## anti-Ruddlesden–Popper Ca4As2O (space group I4/mmm)
diffusion Monte Carlo on cohesion (with LDA's fixed nodes) results
atomisation energy per atom calculated with diffusion QMC: 4.19 eV/atom

## CsRbKP (space group F-43m)
diffusion Monte Carlo on cohesion (with LDA's fixed nodes) results
atomisation energy per atom calculated with diffusion QMC: 1.75 eV/atom

## Ruddlesden-Popper Ba$_{2}$ZrO$_{4}$
diffusion Monte Carlo on cohesion (with LDA's fixed nodes) results
atomisation energy per atom calculated with diffusion QMC: 6.41 eV/atom

## BaBe$_{2}$N$_{2}$ (space group I4/mcm)
diffusion Monte Carlo on cohesion (with LDA's fixed nodes) results
atomisation energy per atom calculated with diffusion QMC: 4.79 eV/atom

## Ba2ZrS4 (space group I4/mmm)
diffusion Monte Carlo on cohesion (with LDA's fixed nodes) results
atomisation energy per atom calculated with diffusion QMC: 5.28 eV/atom

## BeB$_{2}$ (space group F-43m)
diffusion Monte Carlo on cohesion (with LDA's fixed nodes) results
atomisation energy per atom calculated with diffusion QMC: 5.09 eV/atom

## Y3ScO6 (space group R-3)
diffusion Monte Carlo on cohesion (with LDA's fixed nodes) results
atomisation energy per atom calculated with diffusion QMC: 7.18 eV/atom

## CsK$_{2}$P (space group Fm-3m)
diffusion Monte Carlo on cohesion (with LDA's fixed nodes) results
atomisation energy per atom calculated with diffusion QMC: 1.79 eV/atom

## β-SbO$_{2}$ (space group C2/c)
diffusion Monte Carlo on cohesion (with LDA's fixed nodes) results
atomisation energy per atom calculated with diffusion QMC: 4.28 eV/atom
experimental value: SbO2 (phase not stated): cohesive energy 4.1853 eV per atom (0 K)

## PbSb2O6-type CaSb$_{2}$O$_{6}$ (space group P-31m)
diffusion Monte Carlo on cohesion (with LDA's fixed nodes) results
atomisation energy per atom calculated with diffusion QMC: 4.81 eV/atom

## calcite (CaCO$_{3}$)
diffusion Monte Carlo on cohesion (with LDA's fixed nodes) results
atomisation energy per atom calculated with diffusion QMC: 5.98 eV/atom
experimental value: cohesive energy 2849.3 kJ/mol (298 K, enthalpy of atomisation at 298.15 K)

## CaMg2Sb2 (space group P-3m1)
diffusion Monte Carlo on cohesion (with LDA's fixed nodes) results
atomisation energy per atom calculated with diffusion QMC: 2.88 eV/atom

## Mg2TeO5 (space group C2/c)
diffusion Monte Carlo on cohesion (with LDA's fixed nodes) results
atomisation energy per atom calculated with diffusion QMC: 4.40 eV/atom

## bcc TeF$_{6}$ (space group Im-3m)
diffusion Monte Carlo on cohesion (with LDA's fixed nodes) results
atomisation energy per atom calculated with diffusion QMC: 3.01 eV/atom

## (ClO$_{2}$F)(ClF) (space group P1)
diffusion Monte Carlo on cohesion (with LDA's fixed nodes) results
atomisation energy per atom calculated with diffusion QMC: 1.71 eV/atom

## LaBr$_{2}$Cl (space group P2$_{1}$/m)
diffusion Monte Carlo on cohesion (with LDA's fixed nodes) results
atomisation energy per atom calculated with diffusion QMC: 4.69 eV/atom

## KBrO$_{3}$ (space group R3m)
diffusion Monte Carlo on cohesion (with LDA's fixed nodes) results
atomisation energy per atom calculated with diffusion QMC: 2.64 eV/atom

## α-BeCl$_{2}$
diffusion Monte Carlo on cohesion (with LDA's fixed nodes) results
atomisation energy per atom calculated with diffusion QMC: 3.70 eV/atom
experimental value: BeCl2 (phase not stated): cohesive energy 3.66 eV per atom (heats of formation)

## HF (space group Cmcm)
diffusion Monte Carlo on cohesion (with LDA's fixed nodes) results
atomisation energy per atom calculated with diffusion QMC: 3.25 eV/atom

## celestine (SrSO4) (space group Pnma)
diffusion Monte Carlo on cohesion (with LDA's fixed nodes) results
atomisation energy per atom calculated with diffusion QMC: 5.01 eV/atom

## AlSbO4 (space group P2/c)
diffusion Monte Carlo on cohesion (with LDA's fixed nodes) results
atomisation energy per atom calculated with diffusion QMC: 5.31 eV/atom

## Y3SiTe6 (space group P2/m)
diffusion Monte Carlo on cohesion (with LDA's fixed nodes) results
atomisation energy per atom calculated with diffusion QMC: 4.56 eV/atom

## cristobalite-type BPO4 (space group I-4)
diffusion Monte Carlo on cohesion (with LDA's fixed nodes) results
atomisation energy per atom calculated with diffusion QMC: 5.97 eV/atom

## anti-bixbyite Mg$_{3}$P$_{2}$
diffusion Monte Carlo on cohesion (with LDA's fixed nodes) results
atomisation energy per atom calculated with diffusion QMC: 3.11 eV/atom